DFT results

Calculations on SiHI2 adsorbed on Ru/Si-terminated CsCl-type RuSi(110) precovered with 10.3 Si per nm² (A = 0.97 nm²) with rev-vdW-DF2 yield a shortest bond from adsorbate Si to surface Si of 2.35 Å, a I-Si bond length within the adsorbate of 2.48 Å and a Si-H bond length within the adsorbate of 1.49 Å. With rev-vdW-DF2, we obtain for SiH3SiHSiH3 adsorbed on Si-terminated C54-TiSi2(111) precovered with 5.9 I per nm² (1.36 nm² cell) (remark: the surface itself rearranges; the layer rearranges into a higher form than its reference, and a lower one may exist; the layer has a lower arrangement that the search missed) a shortest bond from adsorbate Si to surface Si of 2.34 Å, a shortest bond from adsorbate Si to surface Ti of 3.02 Å, a shortest bond from adsorbate H to surface Ti of 2.12 Å, a longest Si-H bond length within the adsorbate of 1.57 Å and a longest Si-Si bond length within the adsorbate of 2.37 Å. Calculations on the SiH2I adsorbate on a tetragonal MoSi2(112) slab with Si termination and a pre-existing I adlayer of 5.6 atoms nm⁻² (A = 1.24 nm²) with rev-vdW-DF2 (remark: the surface itself rearranges; the layer rearranges into a higher form than its reference, and a lower one may exist; an adsorbed state may be short-lived; the search may have missed a lower arrangement of the layer) yield a shortest bond from adsorbate Si to surface Si of 2.40 Å, a Si-H bond length within the adsorbate of 1.49 Å and a Si-I bond length within the adsorbate of 2.48 Å. Calculations on SiH2SiH2* on Si-precovered Ni-terminated δ-Ni2Si(100) (cell axes ordered b < a < c, 13.4 Si per nm²) (A = 1.05 nm²) with rev-vdW-DF2 (remark: the surface itself rearranges) yield a shortest bond from adsorbate Si to surface Si of 2.35 Å, a Si-H bond length within the adsorbate of 1.50 Å and a Si-Si bond length within the adsorbate of 2.36 Å.